DFT results

## clean Ru(0001), bis(cyclopentadienyl)nickel adsorbed on a full inhibitor layer of (dimethylamino)trimethylsilane (bound by SiMe3(NMe2) → SiC5H14N* + ½ H2; 1.9 per nm²), in-plane cell area 1.57 nm², pressure of the gas 10 Pa
transition-state theory on optB88-vdW//r2SCAN+rVV10 results
remark: not checked against measurements; with estimated vibrations
log10 of the equilibrium fractional coverage by the intact molecule, ignoring reactions (250 °C): -7.6

## Ge(100)-2×1:H, with a single H on every dimer atom, reaction Ge-H* + MoCl5 → Ge-MoCl4* + HCl, in-plane cell area 1.28 nm², pressure of the gas 10 Pa
transition-state theory on r2SCAN+rVV10 results
remark: this method missed its lab check on sticking probabilities; an electron probably moves on adsorption
Arrhenius activation energy of the reaction from the adsorbed state (250 °C): 0.52 eV
log10 of the prefactor of the reaction from the adsorbed state in s⁻¹ (250 °C): 13.3
log10 of the rate constant of the reaction from the adsorbed state in s⁻¹ (250 °C): 8.3

## clean Cu(111), reaction Ru(tmm)(CO)3 → Ru(tmm)(CO)2* + CO* (Ru(tmm)(CO)3 = tricarbonyl(trimethylenemethane)ruthenium) at a full inhibitor layer of p-toluidine (bound by toluidine → C7H8N* + ½ H2; 4.0 per nm²), in-plane cell area 1.48 nm², pressure of the gas 10 Pa
transition-state theory on rev-vdW-DF2//r2SCAN+rVV10 results
remark: not checked against measurements; a surface atom is drawn up, over an unknown barrier; an unconfirmed saddle; the inhibitors move aside, over an unknown barrier; with estimated vibrations
Arrhenius activation energy of the reaction from the adsorbed state (250 °C): 1.99 eV
log10 of the rate constant of the reaction from the adsorbed state in s⁻¹ (250 °C): -6.6
log10 of the reverse rate constant in s⁻¹ (250 °C): 8.5
log10 of the forward rate per site in s⁻¹, ignoring the reverse reaction (250 °C): -17.6

## a-HfO2 slab with 6.7 surface OH per nm², trimethylgallium adsorbed on a full inhibitor layer of aniline (bound by aniline + OH* → C6H6N* + H2O; 4.2 per nm²), 1.19 nm² surface unit cell
transition-state theory on r2SCAN+rVV10 results
remark: not checked against measurements; one patch of a glass that a learned potential made; with estimated vibrations
Arrhenius activation energy of molecular desorption (250 °C): 0.45 eV
log10 of the prefactor of molecular desorption in s⁻¹ (250 °C): 16.1
log10 of the rate constant of molecular desorption in s⁻¹ (150 °C): 10.7
log10 of the rate constant of molecular desorption in s⁻¹ (250 °C): 11.7
log10 of the rate constant of molecular desorption in s⁻¹ (350 °C): 12.4

## clean NiSi(010) (Pnma setting, b the shortest axis), reaction [C4H9S]* + Hf(NMe2)4 → NMe2* + [C4H9S]Hf(NMe2)3 (Hf(NMe2)4 = tetrakis(dimethylamido)hafnium) at a full inhibitor layer of butanethiol (bound by BuSH → C4H9S* + H*; 4.4 per nm²), less one molecule per cell,, 1.13 nm² surface unit cell
optB88-vdW//r2SCAN+rVV10 results
remark: not checked against measurements; crowded by its periodic images; from a constrained structure, not a true saddle; the reference layer relaxed to a lower form; the slab has a lower form
activation barrier (from the adsorbed state): 2.19 eV

## Ru(0001) surface covered by disordered RuO2 with 3.8 OH/nm² (Ru native-oxide model), dimethylbis(methylcyclopentadienyl)hafnium adsorbed, 1.57 nm² surface unit cell
transition-state theory on optB88-vdW//r2SCAN+rVV10 results
remark: not checked against measurements; its electronic state is in doubt; one patch of a glass that a learned potential made
Arrhenius activation energy of molecular desorption (250 °C): 1.24 eV
log10 of the rate constant of molecular desorption in s⁻¹ (150 °C): 4.8
log10 of the rate constant of molecular desorption in s⁻¹ (250 °C): 7.7
log10 of the rate constant of molecular desorption in s⁻¹ (350 °C): 9.6
log10 of the rate constant of molecular desorption in s⁻¹ (450 °C): 10.9

## Si(100)-2×1:H, with a single H on every dimer atom, reaction Si-H* + Ru(acac)2(CO)2 → Si-Ru(acac)(CO)2* + Hacac (Ru(acac)2(CO)2 = bis(acetylacetonato)dicarbonylruthenium), in-plane cell area 2.36 nm², pressure of the gas 10 Pa
transition-state theory on optB88-vdW//r2SCAN+rVV10 results
remark: r2SCAN+rVV10 missed its lab check on sticking probabilities; the saddle may be that of another motion
Arrhenius activation energy of the reaction from the adsorbed state (250 °C): 1.42 eV
log10 of the rate constant of the reaction from the adsorbed state in s⁻¹ (250 °C): -0.8
log10 of the reverse rate constant in s⁻¹ (250 °C): 0.5
log10 of the reaction probability per collision (250 °C): -13.0

## TiN(111), with a full layer of O in the places of the next N, and H on one O in three, carrying the product of O-H* + Mo(MeCp)(CO)2(NO) → O-Mo(CO)2(NO)* + MeCpH, H2 adsorbed, in-plane cell area 0.93 nm², pressure of the gas 10 Pa
transition-state theory on optB88-vdW//r2SCAN+rVV10 results
remark: not checked against measurements
log10 of the equilibrium fractional coverage by the intact molecule, ignoring reactions (250 °C): -7.3

## amorphous Si3N4 with 4.3 NH2 and 4.3 NH per nm², reaction N-H* + Ru(EtCp)2 → N-Ru(EtCp)* + EtCpH (Ru(EtCp)2 = bis(ethylcyclopentadienyl)ruthenium) at a full inhibitor layer of 1,2-ethanedithiol (bound by ethanedithiol + NH2* → C2H5S2* + NH3; 3.4 per nm²), less one molecule per cell,, 1.16 nm² cell, gas at 10 Pa
transition-state theory on ωB97M-V//r2SCAN+rVV10 results
remark: not checked against measurements; a lower path may exist; an unconfirmed saddle; its edge-sharing tetrahedra may be unusually reactive; one patch of a glass that a learned potential made; the reference layer relaxed to a lower form; the separated products may be too high; the slab has a lower form; with estimated vibrations
log10 of the net rate per site in s⁻¹, ignoring competing reactions (150 °C): -28.0
log10 of the net rate per site in s⁻¹, ignoring competing reactions (250 °C): -22.9
log10 of the net rate per site in s⁻¹, ignoring competing reactions (350 °C): -19.4

## a-MoO3 with 4.1 OH/nm² (Mo native oxide model), reaction O-H* + MoCl5 → O-MoCl4* + HCl at a full inhibitor layer of (dimethylamino)trimethylsilane (bound by SiMe3(NMe2) + H* → SiC3H9* + C2H7N; 2.7 per nm²), less one molecule per cell,, 1.46 nm² surface unit cell
optB88-vdW//r2SCAN+rVV10 results
remark: not checked against measurements; one patch of a glass that a learned potential made
reaction energy (from the separated reactants to the separated products): -0.18 eV

## hydroxylated wurtzite ZnO(0001), with 5.6 bridging OH per nm², reaction [C6H6N]* + Hf(NMe2)4 → NMe2* + [C6H6N]Hf(NMe2)3 (Hf(NMe2)4 = tetrakis(dimethylamido)hafnium) at a full inhibitor layer of aniline (bound by aniline + OH* → C6H6N* + H2O; 4.9 per nm²), less one molecule per cell,, 1.44 nm² cell, gas at 10 Pa
transition-state theory on optB88-vdW//r2SCAN+rVV10 results
remark: not checked against measurements; a higher saddle may lie on the way; a surface atom is drawn up, over an unknown barrier; in the adsorbed product the ligand only bridges to the surface; no saddle was found; other bonds change too; the polar slab has an unscreened field; the products lie above the transition state; with estimated vibrations
log10 of the net rate per site in s⁻¹, ignoring competing reactions (150 °C): -32.1
log10 of the net rate per site in s⁻¹, ignoring competing reactions (250 °C): -25.5
log10 of the net rate per site in s⁻¹, ignoring competing reactions (350 °C): -21.0

## clean Mo(110), reaction MoCl5 → MoCl4* + Cl* at a full inhibitor layer of phenylphosphonic acid (bound by PhPO3H2 → PC6H6O3* + ½ H2; 2.0 per nm²), in-plane cell area 1.54 nm², pressure of the gas 10 Pa
transition-state theory on rev-vdW-DF2//r2SCAN+rVV10 results
remark: not checked against measurements; each molecule is taken to wait as the bound ion; from a constrained structure, not a true saddle; other bonds change too; the inhibitors move aside, over an unknown barrier; with estimated vibrations
log10 of the reverse rate constant in s⁻¹ (400 °C): -3.4

## wurtzite CoO(0001) with 5.7 bridging OH per nm² (a model of cobalt's native oxide), reaction Ru(PhEt)(Et-chd) → Ru(PhEt)* + Et-chd (Ru(PhEt)(Et-chd) = (1-ethyl-1,4-cyclohexadiene)(ethylbenzene)ruthenium), 1.40 nm² cell
HSE06-D3(BJ)//r2SCAN+rVV10 results
remark: not checked against measurements
reaction energy (from the separated reactants to the adsorbed products): -0.01 eV
reaction energy (from the separated reactants to the separated products): 0.78 eV
reaction energy (from the separated reactants to the separated products, with the surface annealed): 0.46 eV
desorption energy of the gaseous product: 0.79 eV

## amorphous SiO2 with 4.1 OH per nm², tetrakis(dimethylamido)hafnium adsorbed on a full inhibitor layer of octylphosphonic acid (bound by OctPO3H2 + OH* → PC8H18O3* + H2O; 4.1 per nm²), less one molecule per cell,, 1.45 nm² cell
transition-state theory on HSE06-D3(BJ)//r2SCAN+rVV10 results
remark: not checked against measurements; one patch of a glass that a learned potential made; the reference layer relaxed to a lower form; the slab has a lower form; with estimated vibrations
Arrhenius activation energy of molecular desorption (250 °C): 0.71 eV
log10 of the rate constant of molecular desorption in s⁻¹ (150 °C): 10.7
log10 of the rate constant of molecular desorption in s⁻¹ (250 °C): 12.3

## a-InGaZnO4 slab with 6.9 surface OH per nm², reaction O-H* + MoOCl4 → O-MoOCl3* + HCl, in-plane cell area 1.16 nm², pressure of the gas 10 Pa
transition-state theory on ωB97M-V//r2SCAN+rVV10 results
remark: r2SCAN+rVV10 missed its lab check on sticking probabilities; a higher saddle may lie on the way; an unconfirmed saddle; from a constrained structure, not a true saddle; includes a rearrangement of the surface; one patch of a glass that a learned potential made; other bonds change too; the adsorbed molecule has a nearly broken bond; the slab has a lower form; with estimated vibrations
log10 of the net rate per site in s⁻¹, ignoring competing reactions (150 °C): -7.8
log10 of the net rate per site in s⁻¹, ignoring competing reactions (250 °C): -3.7
log10 of the net rate per site in s⁻¹, ignoring competing reactions (350 °C): -0.9
log10 of the net rate per site in s⁻¹, ignoring competing reactions (450 °C): 1.1

## a-Al2O3 slab with 7.2 surface OH per nm², reaction O-H* + InMe3 → O-InMe2* + CH4 (InMe3 = trimethylindium) at a full inhibitor layer of (dimethylamino)trimethylsilane (bound by SiMe3(NMe2) + H* → SiC3H9* + C2H7N; 2.7 per nm²), 1.11 nm² surface unit cell
optB88-vdW//r2SCAN+rVV10 results
remark: not checked against measurements; one patch of a glass that a learned potential made; the slab has a lower form
reaction energy (from the separated reactants to the adsorbed products): -2.10 eV

## amorphous WO3 with 4.1 OH per nm² (a model of tungsten's native oxide), reaction O-[C6H11]* + MoO2Cl2 → O-MoOCl2(O[C6H11])* at a full inhibitor layer of 3-hexyne (bound by hexyne + H* → C6H11*; 2.7 per nm²), less one molecule per cell,, 1.46 nm² cell, gas at 10 Pa
transition-state theory on HSE06-D3(BJ)//r2SCAN+rVV10 results
remark: not checked against measurements; one patch of a glass that a learned potential made; the product can fall back, so it assumes a further step that takes 1 s; with estimated vibrations
log10 of the net rate per site in s⁻¹, ignoring competing reactions (250 °C): -19.2
log10 of the net rate per site in s⁻¹, ignoring competing reactions (400 °C): -15.1
log10 of the net rate per site in s⁻¹, ignoring competing reactions (550 °C): -13.4

## clean Ir(111), reaction MoCl5 → MoCl4* + Cl* at a full inhibitor layer of aniline (bound by aniline → aniline*; 1.3 per nm²), in-plane cell area 1.59 nm², pressure of the gas 10 Pa
transition-state theory on rev-vdW-DF2//r2SCAN+rVV10 results
remark: not checked against measurements; with estimated vibrations
log10 of the rate constant of the reaction from the adsorbed state in s⁻¹ (400 °C): 10.4

## bare cubic TaN(100), distorted, inhibitor layer of aniline (bound by aniline → C6H6N* + ½ H2), 1.54 nm² surface unit cell
optB88-vdW//r2SCAN+rVV10 results
remark: r2SCAN+rVV10 missed its lab check on layers' densities and losses; its electronic state is in doubt
saturation coverage (until sites run out or further molecules gain over 1.3 eV less than the first): 3.9 molecules per nm²

## bare W(110), reaction Ta(NMe2)5 → Ta(NMe2)4* + NMe2* (Ta(NMe2)5 = pentakis(dimethylamido)tantalum) at a full inhibitor layer of aniline (bound by aniline → C6H6N* + ½ H2; 2.7 per nm²), less one molecule per cell,, 1.48 nm² cell
r2SCAN+rVV10 results
Bader charge of the reacting W atom at the transition state: 0.33 e
Bader charge of the reacting Ta atom at the transition state: 2.49 e
Bader charge of the reacting N atom at the transition state: -1.15 e

## bare Pt(111), MoCl5 adsorbed on a full inhibitor layer of pyridine (bound by pyridine → C5H4N* + ½ H2; 4.2 per nm²), less one molecule per cell,, 1.67 nm² cell, gas at 10 Pa
transition-state theory on rev-vdW-DF2//r2SCAN+rVV10 results
remark: not checked against measurements; the inhibitors move aside, over an unknown barrier; with estimated vibrations
log10 of the equilibrium fractional coverage by the intact molecule, ignoring reactions (400 °C): -2.7

## Si0.5Ge0.5(100)-(2×1) with the dangling bond of each dimer atom saturated by one H, reaction Ge-H* + HfCp(NMe2)3 → Ge-Hf(C5H5)(NMe2)2* + HNMe2 (HfCp(NMe2)3 = (cyclopentadienyl)tris(dimethylamido)hafnium), 1.22 nm² surface unit cell
ωB97M-V//r2SCAN+rVV10 results
remark: not checked against measurements; one random arrangement of the alloy
reaction energy (from the separated reactants to the adsorbed products): -1.19 eV
reaction energy (from the separated reactants to the separated products): -0.63 eV
desorption energy of the gaseous product: 0.57 eV